## Cu6NiCo(11-20) surface in P3m1, #156, 6.2 Å film
SevenNet-l3i5 (machine-learned potential) results
surface formation energy: 1.77 J/m²

## Mg5SrP4(11-20) surface in P-3m1, #164, 8.4 Å film
MACE-MPA-0 (machine-learned potential) results
surface formation energy: 0.81 J/m²

## Ni3Ti2Si4(11-20) surface in P-3m1, #164, 5.7 Å film
HSE06 hybrid DFT results
remark: doubtful: it includes the strain energy of another functional's geometry
surface formation energy: 1.85 J/m²

## CoSrSi(100) surface in P4/nmm, #129, 5.8 Å film
HSE06 hybrid DFT results
remark: doubtful: it includes the strain energy of another functional's geometry
surface formation energy: 1.22 J/m²

## MoSi2O6(001) surface in C2/c, #15, 9.7 Å film
HSE06 hybrid DFT results
surface formation energy: 1.69 J/m²

## Mo3Ta2(0001) surface in R-3m, #166, 18.5 Å film
EAM (force field) results
surface formation energy: 2.68 J/m²

## SnAg4(110) surface in I4/m, #87, 9.2 Å film
MS-PBEl results
remark: doubtful: it includes the strain energy of another functional's geometry
surface formation energy: 0.88 J/m²

## K2Pd3Se4 in Fmmm, (110) surface, 8.2 Å film
HSE06 hybrid DFT results
remark: doubtful: it includes the strain energy of another functional's geometry
surface formation energy: 0.81 J/m²

## EuC2(100) surface in I4/mmm, #139, 9.5 Å film
HSE06 hybrid DFT results
remark: doubtful: it includes the strain energy of another functional's geometry
surface formation energy: 0.89 J/m²

## CoIr2Ru(110) surface in P4/mmm, #123, 7.5 Å film
MACE-MPA-0 (machine-learned potential) results
surface formation energy: 2.68 J/m²

## ZrCuF6(100) surface in C2/m, #12, 8.6 Å film
PBEsol+U results
remark: doubtful: it includes the strain energy of another functional's geometry
surface formation energy: 0.75 J/m²

## Mn6V5Si(010) surface in Cmmm, #65, 18.0 Å film
DFT (PBEsol) results
remark: doubtful
surface formation energy: 3.53 J/m²

## Ti3Co2Au3 in P-62m, (10-10) surface, 17.6 Å film
HSE06 hybrid DFT results
remark: doubtful: it includes the strain energy of another functional's geometry
surface formation energy: 2.54 J/m²

## PbCaO3(100) surface in Pnma, #62, 5.9 Å film
r2SCAN meta-GGA results
surface formation energy: 1.05 J/m²

## BiLuO3(100) surface in Pnma, #62, 9.1 Å film
r2SCAN+D3(BJ) results
surface formation energy: 1.19 J/m²

## ordered LaP0.2As0.8(100) surface in Immm, #71, 8.6 Å film
HSE06 hybrid DFT results
remark: doubtful: it includes the strain energy of another functional's geometry
surface formation energy: 1.17 J/m²

## Al4Pt4Ba(100) surface in I4/m, #87, 8.7 Å film
BEEF-vdW results
remark: doubtful: it includes the strain energy of another functional's geometry
surface formation energy: 1.21 J/m²

## InRh2Y3(110) surface in P4/mmm, #123, 4.8 Å film
r2SCAN meta-GGA results
surface formation energy: 1.04 J/m²

## K2AuCoO4 in Amm2, (010) surface, 11.1 Å film
r2SCAN+rVV10 results
remark: doubtful: it includes the strain energy of another functional's geometry
surface formation energy: 0.33 J/m²

## NbHf3CN2(010) surface in Imm2, #44, 4.5 Å film
PET-MAD-S 1.6 (machine-learned potential) results
surface formation energy: 1.87 J/m²

## AlNb2Ta(110) surface in P4/mmm, #123, 4.8 Å film
r2SCAN+SOC results
surface formation energy: 2.22 J/m²

## Ag5MgSr(100) surface in I-4m2, #119, 7.2 Å film
HSE06 hybrid DFT results
remark: doubtful: it includes the strain energy of another functional's geometry
surface formation energy: 0.81 J/m²

## NiPdCo3(11-20) surface in R3m, #160, 5.1 Å film
EAM (force field) results
surface formation energy: 2.00 J/m²

## NiTa2O6 in P42/mnm, (100) surface, 7.1 Å film
HSE06 hybrid DFT results
surface formation energy: 1.19 J/m²

## CoRuLaB2(100) surface in I-4m2, #119, 9.4 Å film
BEEF-vdW results
remark: doubtful: it includes the strain energy of another functional's geometry
surface formation energy: 2.15 J/m²

## GaAg2SrS4(100) surface in I-42m, #121, 6.7 Å film
HISS results
remark: doubtful: it includes the strain energy of another functional's geometry
surface formation energy: 0.42 J/m²

## MgRa2F6(100) surface in I4/mmm, #139, 8.2 Å film
HSE06 hybrid DFT results
surface formation energy: 0.43 J/m²

## GaNiY(010) surface in Pnma, #62, 6.4 Å film
r2SCAN meta-GGA results
surface formation energy: 1.54 J/m²

## Ni2AlP in P21/c, (010) surface, 8.2 Å film
r2SCAN meta-GGA results
surface formation energy: 1.54 J/m²

## Mn3Si(001) surface in Pmmn, #59, 12.7 Å film
DFT (PBEsol) results
remark: doubtful
surface formation energy: 2.60 J/m²

## ordered In0.75Ga0.25As(11-20) surface in P3m1, #156, 10.5 Å film
r2SCAN+D4 results
surface formation energy: 0.58 J/m²

## VTiN(100) surface in P4/nmm, #129, 6.0 Å film
SevenNet-l3i5 (machine-learned potential) results
surface formation energy: 2.53 J/m²